First-principles data

## LiH2PO4 (space group Pna21, #33), holes
r2SCAN with spin–orbit coupling results
remark: The holes are so heavy that they may hop rather than move in bands, which the calculation assumes
absolute Seebeck coefficient S(T = 600 K) at doping level N = 1e+18 cm⁻³: 822 uV/K
absolute Seebeck coefficient S(T = 600 K) at doping level N = 1e+19 cm⁻³: 623 uV/K
absolute Seebeck coefficient S(T = 600 K) at doping level N = 1e+20 cm⁻³: 425 uV/K
absolute Seebeck coefficient S(T = 600 K) at doping level N = 1e+21 cm⁻³: 224 uV/K

## Cs2PdF6 (space group Fm-3m), electrons
r2SCAN with spin–orbit coupling results
remark: The electrons are so heavy that they may hop rather than move in bands, which the calculation assumes
absolute Seebeck coefficient S(T = 600 K) at doping level N = 1e+18 cm⁻³: -798 uV/K
absolute Seebeck coefficient S(T = 600 K) at doping level N = 1e+19 cm⁻³: -599 uV/K
absolute Seebeck coefficient S(T = 600 K) at doping level N = 1e+20 cm⁻³: -401 uV/K
absolute Seebeck coefficient S(T = 600 K) at doping level N = 1e+21 cm⁻³: -202 uV/K

## RhNa3Cl6 (space group P-31c, #163), holes
r2SCAN with spin–orbit coupling results
remark: The holes are so heavy that they may hop rather than move in bands, which the calculation assumes
absolute Seebeck coefficient S(T = 600 K) at doping level N = 1e+18 cm⁻³: 803 uV/K
absolute Seebeck coefficient S(T = 600 K) at doping level N = 1e+19 cm⁻³: 605 uV/K
absolute Seebeck coefficient S(T = 600 K) at doping level N = 1e+20 cm⁻³: 406 uV/K
absolute Seebeck coefficient S(T = 600 K) at doping level N = 1e+21 cm⁻³: 204 uV/K

## BiLu3O3 (space group C2/m, #12), electrons as charge carriers
HSE06 with spin–orbit coupling results
absolute Seebeck coefficient S(T = 600 K) at doping level N = 1e+18 cm⁻³: 400 uV/K
absolute Seebeck coefficient S(T = 600 K) at doping level N = 1e+19 cm⁻³: -102 uV/K
absolute Seebeck coefficient S(T = 600 K) at doping level N = 1e+20 cm⁻³: -333 uV/K
absolute Seebeck coefficient S(T = 600 K) at doping level N = 1e+21 cm⁻³: -138 uV/K

## GaScO3 (space group C2/c, #15), holes
HSE06 with spin–orbit coupling results
absolute Seebeck coefficient S(T = 600 K) at doping level N = 1e+18 cm⁻³: 723 uV/K
absolute Seebeck coefficient S(T = 600 K) at doping level N = 1e+19 cm⁻³: 525 uV/K
absolute Seebeck coefficient S(T = 600 K) at doping level N = 1e+20 cm⁻³: 328 uV/K
absolute Seebeck coefficient S(T = 600 K) at doping level N = 1e+21 cm⁻³: 138 uV/K

## half-Heusler PtHoSb, holes
r2SCAN with spin–orbit coupling results
remark: The undoped crystal's own electrons and holes change the coefficient by 10 μV/K or more up to 10¹⁹ per cm³ at 600 K and up to 10¹⁹ at 900 K, and the second set's often at heavier doping and lower temperature too. Those values hang on the gap, and on giving electrons and holes the same relaxation time. In the DFT code and without spin-orbit coupling, HSE06 gives these bands a gap of 0.74 eV
absolute Seebeck coefficient S(T = 600 K) at doping level N = 1e+18 cm⁻³: 99 uV/K
absolute Seebeck coefficient S(T = 600 K) at doping level N = 1e+19 cm⁻³: 246 uV/K
absolute Seebeck coefficient S(T = 600 K) at doping level N = 1e+20 cm⁻³: 108 uV/K

## ZnBeSi2As4 (space group I-4, #82), holes
HSE06 with spin–orbit coupling results
absolute Seebeck coefficient S(T = 600 K) at doping level N = 1e+18 cm⁻³: 572 uV/K
absolute Seebeck coefficient S(T = 600 K) at doping level N = 1e+19 cm⁻³: 376 uV/K
absolute Seebeck coefficient S(T = 600 K) at doping level N = 1e+20 cm⁻³: 198 uV/K
absolute Seebeck coefficient S(T = 600 K) at doping level N = 1e+21 cm⁻³: 80 uV/K

## AuBaP (space group P63/mmc, #194), holes
r2SCAN with spin–orbit coupling results
remark: The undoped crystal's own electrons and holes change the coefficient by 10 μV/K or more up to 10²⁰ per cm³ at 300 K, up to 10²⁰ at 600 K and up to 10²⁰ at 900 K, and the second set's often at heavier doping and lower temperature too. Those values, of which some even have their sign reversed, hang on the overlap, and on giving electrons and holes the same relaxation time. r2SCAN can close a real gap
absolute Seebeck coefficient S(T = 600 K) at doping level N = 1e+18 cm⁻³: -35 uV/K
absolute Seebeck coefficient S(T = 600 K) at doping level N = 1e+19 cm⁻³: -33 uV/K
absolute Seebeck coefficient S(T = 600 K) at doping level N = 1e+20 cm⁻³: -14 uV/K
absolute Seebeck coefficient S(T = 600 K) at doping level N = 1e+21 cm⁻³: 49 uV/K

## ThCl4 (space group I41/a, #88), holes
r2SCAN with spin–orbit coupling results
absolute Seebeck coefficient S(T = 600 K) at doping level N = 1e+18 cm⁻³: 608 uV/K
absolute Seebeck coefficient S(T = 600 K) at doping level N = 1e+19 cm⁻³: 411 uV/K
absolute Seebeck coefficient S(T = 600 K) at doping level N = 1e+20 cm⁻³: 225 uV/K
absolute Seebeck coefficient S(T = 600 K) at doping level N = 1e+21 cm⁻³: 102 uV/K

## NH4Al(CO3)(OH)2 (space group Pnma), holes
r2SCAN with spin–orbit coupling results
remark: The holes are so heavy that they may hop rather than move in bands, which the calculation assumes
absolute Seebeck coefficient S(T = 600 K) at doping level N = 1e+18 cm⁻³: 777 uV/K
absolute Seebeck coefficient S(T = 600 K) at doping level N = 1e+19 cm⁻³: 579 uV/K
absolute Seebeck coefficient S(T = 600 K) at doping level N = 1e+20 cm⁻³: 381 uV/K
absolute Seebeck coefficient S(T = 600 K) at doping level N = 1e+21 cm⁻³: 186 uV/K

## NbCu3Te3S (space group R3m, #160), electrons as charge carriers
r2SCAN with spin–orbit coupling results
remark: The undoped crystal's own electrons and holes change the coefficient by 10 μV/K or more up to 10¹⁸ per cm³ at 900 K, and the second set's often at heavier doping and lower temperature too. Those values hang on the gap, and on giving electrons and holes the same relaxation time. r2SCAN usually makes a gap too narrow. HSE06 gives these bands a gap of 1.39 eV
absolute Seebeck coefficient S(T = 600 K) at doping level N = 1e+18 cm⁻³: -689 uV/K
absolute Seebeck coefficient S(T = 600 K) at doping level N = 1e+19 cm⁻³: -491 uV/K
absolute Seebeck coefficient S(T = 600 K) at doping level N = 1e+20 cm⁻³: -295 uV/K
absolute Seebeck coefficient S(T = 600 K) at doping level N = 1e+21 cm⁻³: -114 uV/K

## Sr5BaO6 (space group C2/m, #12), electrons as charge carriers
HSE06 with spin–orbit coupling results
absolute Seebeck coefficient S(T = 600 K) at doping level N = 1e+18 cm⁻³: -606 uV/K
absolute Seebeck coefficient S(T = 600 K) at doping level N = 1e+19 cm⁻³: -408 uV/K
absolute Seebeck coefficient S(T = 600 K) at doping level N = 1e+20 cm⁻³: -217 uV/K
absolute Seebeck coefficient S(T = 600 K) at doping level N = 1e+21 cm⁻³: -67 uV/K

## HgAs2O6 (space group P-31m), electrons
r2SCAN with spin–orbit coupling results
absolute Seebeck coefficient S(T = 600 K) at doping level N = 1e+18 cm⁻³: -394 uV/K
absolute Seebeck coefficient S(T = 600 K) at doping level N = 1e+19 cm⁻³: -205 uV/K
absolute Seebeck coefficient S(T = 600 K) at doping level N = 1e+20 cm⁻³: -66 uV/K

## GaZn3B6PO12 (space group R3m, #160), holes
HSE06 with spin–orbit coupling results
absolute Seebeck coefficient S(T = 600 K) at doping level N = 1e+18 cm⁻³: 816 uV/K
absolute Seebeck coefficient S(T = 600 K) at doping level N = 1e+19 cm⁻³: 618 uV/K
absolute Seebeck coefficient S(T = 600 K) at doping level N = 1e+20 cm⁻³: 419 uV/K
absolute Seebeck coefficient S(T = 600 K) at doping level N = 1e+21 cm⁻³: 217 uV/K

## TiZrBa2N4 (space group P4mm, #99), electrons as charge carriers
r2SCAN with spin–orbit coupling results
remark: The undoped crystal's own electrons and holes change the coefficient by 10 μV/K or more up to 10¹⁸ per cm³ at 900 K, and the second set's often at heavier doping and lower temperature too. Those values hang on the gap, and on giving electrons and holes the same relaxation time. r2SCAN usually makes a gap too narrow. HSE06 gives these bands a gap of 1.86 eV
absolute Seebeck coefficient S(T = 600 K) at doping level N = 1e+18 cm⁻³: -524 uV/K
absolute Seebeck coefficient S(T = 600 K) at doping level N = 1e+19 cm⁻³: -326 uV/K
absolute Seebeck coefficient S(T = 600 K) at doping level N = 1e+20 cm⁻³: -132 uV/K

## PdRuHf2Sb2 (space group I-42d, #122), electrons as charge carriers
HSE06 with spin–orbit coupling results
absolute Seebeck coefficient S(T = 600 K) at doping level N = 1e+18 cm⁻³: -599 uV/K
absolute Seebeck coefficient S(T = 600 K) at doping level N = 1e+19 cm⁻³: -402 uV/K
absolute Seebeck coefficient S(T = 600 K) at doping level N = 1e+20 cm⁻³: -213 uV/K
absolute Seebeck coefficient S(T = 600 K) at doping level N = 1e+21 cm⁻³: -76 uV/K

## NaBN2H6 (space group P21/c), holes
r2SCAN with spin–orbit coupling results
remark: The holes are so heavy that they may hop rather than move in bands, which the calculation assumes
absolute Seebeck coefficient S(T = 600 K) at doping level N = 1e+18 cm⁻³: 810 uV/K
absolute Seebeck coefficient S(T = 600 K) at doping level N = 1e+19 cm⁻³: 612 uV/K
absolute Seebeck coefficient S(T = 600 K) at doping level N = 1e+20 cm⁻³: 413 uV/K
absolute Seebeck coefficient S(T = 600 K) at doping level N = 1e+21 cm⁻³: 210 uV/K

## NaAsS2 (space group P21/c, #14), holes
HSE06 with spin–orbit coupling results
absolute Seebeck coefficient S(T = 600 K) at doping level N = 1e+18 cm⁻³: 683 uV/K
absolute Seebeck coefficient S(T = 600 K) at doping level N = 1e+19 cm⁻³: 485 uV/K
absolute Seebeck coefficient S(T = 600 K) at doping level N = 1e+20 cm⁻³: 295 uV/K
absolute Seebeck coefficient S(T = 600 K) at doping level N = 1e+21 cm⁻³: 136 uV/K

## hexagonal LaO3H3, holes
r2SCAN with spin–orbit coupling results
absolute Seebeck coefficient S(T = 600 K) at doping level N = 1e+18 cm⁻³: 638 uV/K
absolute Seebeck coefficient S(T = 600 K) at doping level N = 1e+19 cm⁻³: 440 uV/K
absolute Seebeck coefficient S(T = 600 K) at doping level N = 1e+20 cm⁻³: 249 uV/K
absolute Seebeck coefficient S(T = 600 K) at doping level N = 1e+21 cm⁻³: 104 uV/K

## barite-type BaSeO4, electrons as charge carriers
r2SCAN with spin–orbit coupling results
absolute Seebeck coefficient S(T = 600 K) at doping level N = 1e+18 cm⁻³: -510 uV/K
absolute Seebeck coefficient S(T = 600 K) at doping level N = 1e+19 cm⁻³: -314 uV/K
absolute Seebeck coefficient S(T = 600 K) at doping level N = 1e+20 cm⁻³: -138 uV/K
absolute Seebeck coefficient S(T = 600 K) at doping level N = 1e+21 cm⁻³: -37 uV/K

## Li2BaMgP2O8 (space group P-3, #147), electrons as charge carriers
HSE06 with spin–orbit coupling results
absolute Seebeck coefficient S(T = 600 K) at doping level N = 1e+18 cm⁻³: -521 uV/K
absolute Seebeck coefficient S(T = 600 K) at doping level N = 1e+19 cm⁻³: -328 uV/K
absolute Seebeck coefficient S(T = 600 K) at doping level N = 1e+20 cm⁻³: -177 uV/K
absolute Seebeck coefficient S(T = 600 K) at doping level N = 1e+21 cm⁻³: -106 uV/K

## Zr2N2S (space group P63/mmc), electrons
r2SCAN with spin–orbit coupling results
remark: The undoped crystal's own electrons and holes change the coefficient by 10 μV/K or more up to 10¹⁸ per cm³ at 900 K, and the second set's often at heavier doping and lower temperature too. Those values hang on the gap, and on giving electrons and holes the same relaxation time. r2SCAN usually makes a gap too narrow. HSE06 gives these bands a gap of 1.43 eV
absolute Seebeck coefficient S(T = 600 K) at doping level N = 1e+18 cm⁻³: -545 uV/K
absolute Seebeck coefficient S(T = 600 K) at doping level N = 1e+19 cm⁻³: -348 uV/K
absolute Seebeck coefficient S(T = 600 K) at doping level N = 1e+20 cm⁻³: -163 uV/K
absolute Seebeck coefficient S(T = 600 K) at doping level N = 1e+21 cm⁻³: -49 uV/K

## In2SeS2 (space group I41md), holes
r2SCAN with spin–orbit coupling results
absolute Seebeck coefficient S(T = 600 K) at doping level N = 1e+18 cm⁻³: 764 uV/K
absolute Seebeck coefficient S(T = 600 K) at doping level N = 1e+19 cm⁻³: 566 uV/K
absolute Seebeck coefficient S(T = 600 K) at doping level N = 1e+20 cm⁻³: 369 uV/K
absolute Seebeck coefficient S(T = 600 K) at doping level N = 1e+21 cm⁻³: 182 uV/K

## SnCu2BaSeS3 (space group P1, #1), holes
HSE06 with spin–orbit coupling results
absolute Seebeck coefficient S(T = 600 K) at doping level N = 1e+18 cm⁻³: 654 uV/K
absolute Seebeck coefficient S(T = 600 K) at doping level N = 1e+19 cm⁻³: 457 uV/K
absolute Seebeck coefficient S(T = 600 K) at doping level N = 1e+20 cm⁻³: 271 uV/K
absolute Seebeck coefficient S(T = 600 K) at doping level N = 1e+21 cm⁻³: 129 uV/K

## HfCuKS3 (space group Cmcm, #63), electrons as charge carriers
HSE06 with spin–orbit coupling results
absolute Seebeck coefficient S(T = 600 K) at doping level N = 1e+18 cm⁻³: -666 uV/K
absolute Seebeck coefficient S(T = 600 K) at doping level N = 1e+19 cm⁻³: -468 uV/K
absolute Seebeck coefficient S(T = 600 K) at doping level N = 1e+20 cm⁻³: -274 uV/K
absolute Seebeck coefficient S(T = 600 K) at doping level N = 1e+21 cm⁻³: -94 uV/K

## ordered Cd0.75Zn0.25S (space group P-43m, #215), electrons as charge carriers
r2SCAN with spin–orbit coupling results
absolute Seebeck coefficient S(T = 600 K) at doping level N = 1e+18 cm⁻³: -357 uV/K
absolute Seebeck coefficient S(T = 600 K) at doping level N = 1e+19 cm⁻³: -173 uV/K
absolute Seebeck coefficient S(T = 600 K) at doping level N = 1e+20 cm⁻³: -55 uV/K

## VAlO4 (space group P63mc, #186), electrons as charge carriers
r2SCAN with spin–orbit coupling results
absolute Seebeck coefficient S(T = 600 K) at doping level N = 1e+18 cm⁻³: -794 uV/K
absolute Seebeck coefficient S(T = 600 K) at doping level N = 1e+19 cm⁻³: -595 uV/K
absolute Seebeck coefficient S(T = 600 K) at doping level N = 1e+20 cm⁻³: -397 uV/K
absolute Seebeck coefficient S(T = 600 K) at doping level N = 1e+21 cm⁻³: -200 uV/K

## Pb2O2HI (space group C2/m, #12), electrons as charge carriers
HSE06 with spin–orbit coupling results
absolute Seebeck coefficient S(T = 600 K) at doping level N = 1e+18 cm⁻³: -575 uV/K
absolute Seebeck coefficient S(T = 600 K) at doping level N = 1e+19 cm⁻³: -378 uV/K
absolute Seebeck coefficient S(T = 600 K) at doping level N = 1e+20 cm⁻³: -199 uV/K
absolute Seebeck coefficient S(T = 600 K) at doping level N = 1e+21 cm⁻³: -76 uV/K

## InBa2O3Br (space group P4/nmm, #129), holes
r2SCAN with spin–orbit coupling results
absolute Seebeck coefficient S(T = 600 K) at doping level N = 1e+18 cm⁻³: 614 uV/K
absolute Seebeck coefficient S(T = 600 K) at doping level N = 1e+19 cm⁻³: 416 uV/K
absolute Seebeck coefficient S(T = 600 K) at doping level N = 1e+20 cm⁻³: 220 uV/K
absolute Seebeck coefficient S(T = 600 K) at doping level N = 1e+21 cm⁻³: 73 uV/K

## MgKCl3 (space group P4/mbm, #127), electrons as charge carriers
HSE06 with spin–orbit coupling results
absolute Seebeck coefficient S(T = 600 K) at doping level N = 1e+18 cm⁻³: -464 uV/K
absolute Seebeck coefficient S(T = 600 K) at doping level N = 1e+19 cm⁻³: -270 uV/K
absolute Seebeck coefficient S(T = 600 K) at doping level N = 1e+20 cm⁻³: -104 uV/K

## ZnCaSrP2 (space group Cmc21, #36), holes
r2SCAN with spin–orbit coupling results
remark: The undoped crystal's own electrons and holes change the coefficient by 10 μV/K or more up to 10¹⁸ per cm³ at 600 K and up to 10¹⁹ at 900 K, and the second set's often at heavier doping and lower temperature too. Those values hang on the gap, and on giving electrons and holes the same relaxation time. r2SCAN usually makes a gap too narrow. HSE06 gives these bands a gap of 0.99 eV
absolute Seebeck coefficient S(T = 600 K) at doping level N = 1e+18 cm⁻³: 493 uV/K
absolute Seebeck coefficient S(T = 600 K) at doping level N = 1e+19 cm⁻³: 330 uV/K
absolute Seebeck coefficient S(T = 600 K) at doping level N = 1e+20 cm⁻³: 155 uV/K
absolute Seebeck coefficient S(T = 600 K) at doping level N = 1e+21 cm⁻³: 55 uV/K

## Ba(OH)2 (space group P21/c), electrons
HSE06 with spin–orbit coupling results
absolute Seebeck coefficient S(T = 600 K) at doping level N = 1e+18 cm⁻³: -473 uV/K
absolute Seebeck coefficient S(T = 600 K) at doping level N = 1e+19 cm⁻³: -278 uV/K
absolute Seebeck coefficient S(T = 600 K) at doping level N = 1e+20 cm⁻³: -110 uV/K